Calculated properties

r2SCAN run on rhombohedral La3Pd4 (R-3, #148), (01-12) facet finished: surface energy = 1.00 J/m²
HSE06 run on tetragonal AgIn2SbTe2 (I-4m2, #119) finished: calculated smallest direct band-gap energy E_g,dir = 0.45 eV, bandgap calculated with spin–orbit coupling (SOC) = 0.22 eV
HSE06 run on rhombohedral GaGeSe (R-3m, #166) finished: calculated smallest direct band-gap energy E_g,dir = 1.04 eV
r2SCAN run on NaAlSi3O8 (P-1) finished: calculated electronic band gap = 5.73 eV
r2SCAN run on monoclinic Mn5Fe (C2/m, #12) finished: net magnetization = 0.00 Bohr magnetons per atom
r2SCAN+rVV10 run on triclinic AlSb2Te2Cl4 (P-1, #2) finished: crystal density = 4.02 g/cm³, E_compound − E_competing phases = -2 meV/atom, E_coh = 3.21 eV per atom
r2SCAN+rVV10 run on orthorhombic Y4Sb3Se (Cmmm, #65) finished: net magnetization = 0.00 Bohr magnetons per atom
HSE06 run on monoclinic tin sesquioxide (P21/c, #14) finished: calculated electronic band gap = 2.58 eV
HSE06, as a correction to r2SCAN+rVV10 run on LiZn2AlSe4 (I-42m), (110) surface (remark: from the mean of two faces 0.6 eV apart; about 0.6 eV less on a face of like energy) finished: HSE06 ionisation potential (IP) = 6.60 eV, EA (HSE06) = 3.44 eV
r2SCAN run on FeCoPt2 (P4/mmm), neutral Co vacancy finished: net magnetic moment of the vacancy supercell relative to the pristine supercell = -1.87 μ_B
r2SCANh run on inverse spinel MgGa2O4 (Imma) finished: net magnetization = 0.00 Bohr magnetons per atom
PBEsol run on tetragonal Ca5Ni2Sb (I4/mcm, #140), (1 1 2) facet, no spin finished: surface energy = 0.68 J/m²